First-principles data

At the DFT (r2SCAN) level, polar orthorhombic (Pca21) ZrO2 (stress-free, uniform polarization reversal through the tetragonal structure) (remark: the same calculation in r2SCAN+rVV10 missed its lab check; real films switch at far lower fields) shows an intrinsic switching field from the maximum slope of the energy path, forward of 10.5 MV/cm and a theoretical intrinsic coercivity from the steepest slope of the polarization-reversal path, backward of 10.4 MV/cm. According to DFT-LDA, In-substituted wurtzite AlN (8.33% cation-site substitution) ((0001) film at -3% biaxial strain, one quasi-random Al44In4N48 cell, uniform polarization reversal through the layered hexagonal structure) (remark: the same calculation in r2SCAN+rVV10 missed its lab check; real films switch at far lower fields) has an intrinsic switching field from the maximum slope of the energy path, forward of 56.2 MV/cm and a theoretical intrinsic coercivity from the steepest slope of the polarization-reversal path, backward of 55.8 MV/cm. According to DFT (PBEsol), B-substituted wurtzite GaN (16.7% cation-site substitution) (stress-free, one quasi-random Ga40B8N48 cell, uniform polarization reversal through the layered hexagonal structure) (remark: the same calculation in r2SCAN+rVV10 missed its lab check; real films switch at far lower fields) has an intrinsic switching field from the maximum slope of the energy path, forward of 36.3 MV/cm and a theoretical intrinsic coercivity from the steepest slope of the polarization-reversal path, backward of 35.4 MV/cm. According to DFT (r2SCAN), polar orthorhombic (Pca21) ZrO<sub>2</sub> with Ca on 3.12% of the cation sites and compensating vacancies on 1.56% of the O sites ((111) film at -2% biaxial strain, one quasi-random Zr31CaO63 cell, uniform polarization reversal through the tetragonal structure) (remark: the same calculation in r2SCAN+rVV10 missed its lab check; real films switch at far lower fields) has an intrinsic switching field from the maximum slope of the energy path, forward of 6.7 MV/cm and a theoretical intrinsic coercivity from the steepest slope of the polarization-reversal path, backward of 6.2 MV/cm. According to r2SCAN+rVV10, Sc-substituted wurtzite GaN (8.33% cation-site substitution) (stress-free, one quasi-random Ga44Sc4N48 cell, uniform polarization reversal through the layered hexagonal structure) (remark: this method missed its lab check; real films switch at far lower fields) has an intrinsic switching field from the maximum slope of the energy path, forward of 35.9 MV/cm and a theoretical intrinsic coercivity from the steepest slope of the polarization-reversal path, backward of 35.9 MV/cm. According to DFT-LDA, Mg-substituted wurtzite ZnO (33.3% cation-site substitution) ((0001) film at +3% biaxial strain, one quasi-random Zn32Mg16O48 cell, uniform polarization reversal through the layered hexagonal structure) (remark: the same calculation in r2SCAN+rVV10 missed its lab check; real films switch at far lower fields) has an intrinsic switching field from the maximum slope of the energy path, forward of 9.8 MV/cm and a theoretical intrinsic coercivity from the steepest slope of the polarization-reversal path, backward of 9.7 MV/cm. At the r2SCAN+rVV10 level, polar orthorhombic (Pca21) Hf<sub>0.5</sub>Zr<sub>0.5</sub>O<sub>2</sub> with Gd on 6.25% of the cation sites and compensating vacancies on 1.56% of the O sites (stress-free, one quasi-random Hf15Zr15Gd2O63 cell, uniform polarization reversal through the tetragonal structure) (remark: this method missed its lab check; the tetragonal structure is distorted; real films switch at far lower fields) shows an intrinsic switching field from the maximum slope of the energy path, forward of 11.2 MV/cm and a theoretical intrinsic coercivity from the steepest slope of the polarization-reversal path, backward of 7.9 MV/cm. At the DFT (PBEsol) level, orthorhombic Pca2_1 HfO<sub>2</sub> with Gd and Ti on 12.5% and 6.25% of the cation sites and compensating V_O on 3.12% of the O sites (stress-free, one quasi-random Hf26Gd4Ti2O62 cell, uniform polarization reversal with the polar and spacer layers swapping roles) (remark: the same calculation in r2SCAN+rVV10 missed its lab check; the polar phase is strongly distorted; real films switch at far lower fields) shows an intrinsic switching field from the maximum slope of the energy path, forward of 16.2 MV/cm and a theoretical intrinsic coercivity from the steepest slope of the polarization-reversal path, backward of 2.5 MV/cm. According to DFT (PBEsol), polar orthorhombic (Pca21) Hf0.5Zr0.5O2 with Pb on 6.25% of the cation sites and compensating vacancies on 3.12% of the O sites (stress-free, one quasi-random Hf15Zr15Pb2O62 cell, uniform polarization reversal with the polar and spacer layers swapping roles) (remark: the same calculation in r2SCAN+rVV10 missed its lab check; real films switch at far lower fields) has an intrinsic switching field from the maximum slope of the energy path, forward of 10.5 MV/cm and a theoretical intrinsic coercivity from the steepest slope of the polarization-reversal path, backward of 3.2 MV/cm. According to DFT (r2SCAN), Ca-substituted wurtzite ZnO (33.3% cation-site substitution) (stress-free, one quasi-random Zn32Ca16O48 cell, uniform polarization reversal through the layered hexagonal structure) (remark: the same calculation in r2SCAN+rVV10 missed its lab check; real films switch at far lower fields) has an intrinsic switching field from the maximum slope of the energy path, forward of 10.1 MV/cm and a theoretical intrinsic coercivity from the steepest slope of the polarization-reversal path, backward of 10.1 MV/cm. According to r2SCAN+rVV10, Y-substituted wurtzite GaN (8.33% cation-site substitution) ((0001) film at -1% biaxial strain, one quasi-random Ga44Y4N48 cell, uniform polarization reversal through the layered hexagonal structure) (remark: this method missed its lab check; real films switch at far lower fields) has an intrinsic switching field from the maximum slope of the energy path, forward of 44.8 MV/cm and a theoretical intrinsic coercivity from the steepest slope of the polarization-reversal path, backward of 44.8 MV/cm. According to r2SCAN+rVV10, polar orthorhombic (Pca21) HfO2 with Gd on 6.25% of the cation sites and compensating vacancies on 1.56% of the O sites (stress-free, one quasi-random Hf30Gd2O63 cell, uniform polarization reversal with oxygen crossing the cation planes, through Pbcm) (remark: this method missed its lab check; real films switch at far lower fields) has an intrinsic switching field from the maximum slope of the energy path, forward of 18.3 MV/cm and a theoretical intrinsic coercivity from the steepest slope of the polarization-reversal path, backward of 17.9 MV/cm. At the r2SCAN+rVV10 level, Be-substituted wurtzite ZnO (16.7% cation-site substitution) (stress-free, one quasi-random Zn40Be8O48 cell, uniform polarization reversal through the layered hexagonal structure) (remark: this method missed its lab check; real films switch at far lower fields) shows an intrinsic switching field from the maximum slope of the energy path, forward of 23.4 MV/cm and a theoretical intrinsic coercivity from the steepest slope of the polarization-reversal path, backward of 23.6 MV/cm. At the r2SCAN+rVV10 level, polar orthorhombic HfO<sub>2</sub> (space group Pca2₁) ((001) film at +3% biaxial strain, uniform polarization reversal with the polar and spacer layers swapping roles) (remark: this method missed its lab check; real films switch at far lower fields) shows an intrinsic switching field from the maximum slope of the energy path, forward of 9.3 MV/cm and a theoretical intrinsic coercivity from the steepest slope of the polarization-reversal path, backward of 9.2 MV/cm. At the DFT (PBEsol) level, In-substituted wurtzite GaN (33.3% cation-site substitution) (stress-free, one quasi-random Ga32In16N48 cell, uniform polarization reversal through the layered hexagonal structure) (remark: the same calculation in r2SCAN+rVV10 missed its lab check; real films switch at far lower fields) shows an intrinsic switching field from the maximum slope of the energy path, forward of 35.3 MV/cm and a theoretical intrinsic coercivity from the steepest slope of the polarization-reversal path, backward of 35.6 MV/cm. According to r2SCAN+rVV10, polar orthorhombic Hf<sub>0.5</sub>Zr<sub>0.5</sub>O<sub>2</sub> with Ce substituting for 18.8% of the cations (stress-free, one quasi-random Hf13Zr13Ce6O64 cell, uniform polarization reversal with oxygen crossing the cation planes, through Pbcm) (remark: this method missed its lab check; real films switch at far lower fields) has an intrinsic switching field from the maximum slope of the energy path, forward of 13.2 MV/cm and a theoretical intrinsic coercivity from the steepest slope of the polarization-reversal path, backward of 13.0 MV/cm. At the DFT (r2SCAN) level, polar orthorhombic (Pca21) Hf0.5Zr0.5O2 with Al on 6.25% of the cation sites, Ga on 6.25% of the cation sites and compensating vacancies on 3.12% of the O sites (stress-free, one quasi-random Hf14Zr14Al2Ga2O62 cell, uniform polarization reversal with oxygen crossing the cation planes, through Pbcm) (remark: the same calculation in r2SCAN+rVV10 missed its lab check; the polar phase is strongly distorted; includes an atom's hop to another site; real films switch at far lower fields) shows an intrinsic switching field from the maximum slope of the energy path, forward of 24.8 MV/cm and a theoretical intrinsic coercivity from the steepest slope of the polarization-reversal path, backward of 13.0 MV/cm. According to DFT (PBEsol), polar orthorhombic (Pca21) Hf0.5Zr0.5O2 with Ca on 3.12% of the cation sites and compensating vacancies on 1.56% of the O sites ((111) film at -3% biaxial strain, one quasi-random Zr16Hf15CaO63 cell, uniform polarization reversal with oxygen crossing the cation planes, through Pbcm) (remark: the same calculation in r2SCAN+rVV10 missed its lab check; real films switch at far lower fields) has an intrinsic switching field from the maximum slope of the energy path, forward of 15.8 MV/cm and a theoretical intrinsic coercivity from the steepest slope of the polarization-reversal path, backward of 18.0 MV/cm. According to DFT (PBEsol), polar orthorhombic ZrO<sub>2</sub> with Ce substituting for 6.25% of the cations (stress-free, one quasi-random Zr30Ce2O64 cell, uniform polarization reversal through the tetragonal structure) (remark: the same calculation in r2SCAN+rVV10 missed its lab check; real films switch at far lower fields) has an intrinsic switching field from the maximum slope of the energy path, forward of 8.6 MV/cm and a theoretical intrinsic coercivity from the steepest slope of the polarization-reversal path, backward of 8.4 MV/cm. At the DFT (PBEsol) level, polar orthorhombic (Pca21) ZrO2 with Mg on 3.12% of the cation sites and compensating vacancies on 1.56% of the O sites ((001) film at -1% biaxial strain, one quasi-random Zr31MgO63 cell, uniform polarization reversal through the tetragonal structure) (remark: the same calculation in r2SCAN+rVV10 missed its lab check; real films switch at far lower fields) shows an intrinsic switching field from the maximum slope of the energy path, forward of 8.5 MV/cm and a theoretical intrinsic coercivity from the steepest slope of the polarization-reversal path, backward of 6.9 MV/cm. According to DFT (r2SCAN), polar orthorhombic ZrO<sub>2</sub> with Ce substituting for 6.25% of the cations ((111) film at -3% biaxial strain, one quasi-random Zr30Ce2O64 cell, uniform polarization reversal through the tetragonal structure) (remark: the same calculation in r2SCAN+rVV10 missed its lab check; real films switch at far lower fields) has an intrinsic switching field from the maximum slope of the energy path, forward of 11.6 MV/cm and a theoretical intrinsic coercivity from the steepest slope of the polarization-reversal path, backward of 7.5 MV/cm. At the DFT (PBEsol) level, polar orthorhombic (Pca21) HfO2 with Fe on 6.25% of the cation sites and compensating vacancies on 1.56% of the O sites (stress-free, one quasi-random Hf30Fe2O63 cell, uniform polarization reversal through the tetragonal structure) (remark: the same calculation in r2SCAN+rVV10 missed its lab check; the tetragonal structure is distorted; real films switch at far lower fields) shows an intrinsic switching field from the maximum slope of the energy path, forward of 15.4 MV/cm and a theoretical intrinsic coercivity from the steepest slope of the polarization-reversal path, backward of 14.3 MV/cm. According to DFT (r2SCAN), polar orthorhombic (Pca21) ZrO<sub>2</sub> with Be on 3.12% of the cation sites and compensating vacancies on 1.56% of the O sites (stress-free, one quasi-random Zr31BeO63 cell, uniform polarization reversal with the polar and spacer layers swapping roles) (remark: the same calculation in r2SCAN+rVV10 missed its lab check; real films switch at far lower fields) has an intrinsic switching field from the maximum slope of the energy path, forward of 7.1 MV/cm and a theoretical intrinsic coercivity from the steepest slope of the polarization-reversal path, backward of 8.0 MV/cm. According to DFT-LDA, polar orthorhombic (Pca21) HfO<sub>2</sub> with Sr on 3.12% of the cation sites and compensating vacancies on 1.56% of the O sites ((001) film at 0% biaxial strain, one quasi-random Hf31SrO63 cell, uniform polarization reversal through the tetragonal structure) (remark: the same calculation in r2SCAN+rVV10 missed its lab check; the tetragonal structure is distorted; real films switch at far lower fields) has an intrinsic switching field from the maximum slope of the energy path, forward of 16.4 MV/cm and a theoretical intrinsic coercivity from the steepest slope of the polarization-reversal path, backward of 14.2 MV/cm.